Computed values

[DFT (PBEsol)] BaSrHfTiO₆ (Pmmm), (100) in-plane biaxial strain of +1%: mean electron effective mass = 0.63 m_e